{"compound": "amorphous In-Ga-Zn oxide (In:Ga:Zn = 10:1:1)", "system": "O atom (bonded to 4 In; 2.73 Å from the defect) at interstitial H (charge -1; as H on metal; nearest metals In at 2.0 Å, In at 2.0 Å, In at 2.5 Å, In at 3.0 Å and Zn at 3.1 Å)", "method": "LAK on r2SCAN geometries", "remark": "such values missed their lab check; a learned potential made the glass; usually not the lowest form at this charge", "C_Q (e²qQ/h) of ¹⁷O [MHz]": 2.80}
{"compound": "wurtzite AlN with an In cation site fraction of 16.7% and every dopant column along c fully occupied", "system": "Al40In8N48 periodic cell, no epitaxial constraint, relaxed lattice", "method": "r2SCAN+rVV10", "average volume per cation [Å³]": 22.19, "c/a axial ratio": 1.604, "mean internal coordinate u": 0.3816}
{"compound": "low-density a-InGaZnO4 (ρ = 5.24 g/cm³)", "system": "O atom (bonded to 1 In and 2 Ga; 3.05 Å from the defect) at an O vacancy holding one H (charge -1; as H on metal; the missing O was bonded to 2 In and 2 Zn; nearest metals In at 1.7 Å, Zn at 1.8 Å, In at 2.1 Å, Zn at 2.3 Å and Ga at 3.4 Å)", "method": "r2SCAN", "remark": "not checked against measurements; a learned potential made the glass; it may ionize in a larger cell; metals trap two of the electrons, and in HSE06 such forms are almost never as stable as charge +1; without the cell's charged background, about 0.2 eV higher per unit of positive charge; with the core hole its sign may differ", "initial-state ΔBE(O 1s) vs. the O mean in the defect-free film [eV]": -0.17, "initial-state O 1s core-level binding energy shift relative to the same atom in the defect-free structure [eV]": -0.19}
{"compound": "substrate-free 1L 2H-WSe2 with one Br adatom", "method": "r2SCAN+rVV10", "remark": "not checked against measurements", "neutral defect formation energy relative to bulk Br [eV]": 0.65}
{"compound": "AlRh", "space_group": "Pm-3m", "system": "freestanding 2.95 nm thick membrane with (110) surface orientation, made, 14 monolayers, 300 K, transport along [001], projected onto atomic spheres", "method": "r2SCAN", "fraction of the ballistic conductance carried by surface states (more than 75% of their weight within 5 Å of the surface) [%]": 24}
{"compound": "Cl in place of one Si atom in the top plane of the Ru/Si-terminated CsCl-type RuSi(110) surface", "system": "relaxed Cl position: off-site", "method": "RPBE on rescaled rev-vdW-DF2 geometries", "remark": "the same calculation in rev-vdW-DF2 missed its lab check on pure metals", "substitution energy of Cl for Si (Cl referenced to gas-phase HCl minus ½ H2, Si to solid Si) [eV]": 0.94, "energy of the impurity at this site relative to the same kind of site 4.2 Å deep (negative means more stable here) [eV]": -4.48}
{"compound": "cubic O3Y2", "system": "nearest-neighbor N_O–V_O pair, charge -1, atom: Y with 1 N at 2.23 Å and 4 O at 2.28 to 2.37 Å, 2.2 Å from the defect", "method": "r2SCAN ΔSCF", "remark": "such values missed their lab check, which had only other elements", "Y 3d binding energy shift with respect to the corresponding site in the pristine bulk [eV]": -1.21, "ΔE_B(Y 3d) relative to the perfect-crystal Y site average [eV]": -1.13, "initial-state component of the yttrium 3d XPS chemical shift, referenced to the same crystallographic site in the defect-free host [eV]": -0.63, "core-hole screening component of the yttrium 3d XPS chemical shift vs. the same crystallographic site in the defect-free crystal [eV]": -0.58}
{"compound": "reaction of H3O⁺(aq) with the HfO2 model cluster Hf(OH)2F-OHf(OH)3 that hydrolyzes the Hf–O bond", "system": "3 more waters included explicitly, 1 mol dm⁻³ etchant, proceeds by hydrolysis", "method": "r2SCAN-D4/SMD//B3LYP-D4", "remark": "this method missed its lab check; the change with temperature is unreliable; the metal has fewer neighbors than in many solids, so may react far more easily than its film; the metal may hold too few waters; ωB97M-V's barriers on metals are below measured ones; forms with a further bridge, which can be much lower, were left out", "log10 k (Eyring, per bond, k in s⁻¹, 80 °C, 1 M etchant)": 3.9, "log10 k (Eyring, per bond, k in s⁻¹, 160 °C, 1 M etchant)": 5.3}
{"compound": "HCl-mediated Al–Sb bond scission in the AlSb model cluster Al(OH)2(H2O)-SbH2 in water", "system": "explicit solvation by 3 extra waters, 1 molar etchant in preassociated form, bond from metal to entering group formed first", "method": "LC-ωPBE-D3(BJ)/SMD//B3LYP-D4", "remark": "this method missed its lab check; includes the metal's uptake of water; the metal may hold too few waters", "ΔG_PC relative to isolated reactants (T = 25 °C) [kJ mol⁻¹]": -87.2}
{"compound": "amorphous SiO2 with 4.1 OH per nm²", "system": "reaction [CHO2]* + MoO2Cl2 → Cl* + [CHO2]MoO2Cl at a full inhibitor layer of HCOOH (bound by HCOOH + OH* → CHO2* + H2O; 4.1 per nm²), 1.45 nm² cell, gas at 10 Pa", "method": "transition-state theory on HSE06-D3(BJ)//r2SCAN+rVV10", "remark": "not checked against measurements; an unconfirmed saddle; one patch of a glass that a learned potential made; the slab has a lower form; with estimated vibrations", "Arrhenius activation energy E_a with the adsorbed state as initial state, T = 400 °C [eV]": 2.00, "log10 of the first-order rate constant for reaction of the adsorbed species, in s⁻¹, at 400 °C": -2.6, "log10(k_−1/s⁻¹) for the reverse step at 400 °C": 3.4, "log10 of the probability of reaction per gas-surface collision at 400 °C": -12.7}
{"compound": "S at the Cu(111)/β-Si3N4(0001) coincidence interface", "system": "areal solute density 1/0.50 nm⁻², commensurate 9:1 surface cells, θ = 0°, ε(Si3N4) = -0.3%, -0.3%", "method": "RPBE", "remark": "not checked against measurements; an idealized interface, with no sites tried inside the Si3N4", "ΔE_seg for the most stable segregation site, bulk Cu substitutional reference (negative = attractive) [eV]": -1.08}
{"compound": "the reaction Ru(CH2CHCH2)(CH2CCH2)(cod)* → Ru(CH2CHCH2)(cod)* + CH2CCH2* on Ru(0001)", "system": "cod: 1,5-cyclooctadiene", "method": "r2SCAN+rVV10//rev-vdW-DF2", "remark": "the same calculation in rev-vdW-DF2 missed its lab check; a bond is so stretched that an adsorbate may be little more than its pieces; the barrier may be far too high, as the path may not begin at the reactant's lowest pose", "intrinsic activation energy of the surface step, from the adsorbed reactant [eV]": 0.52}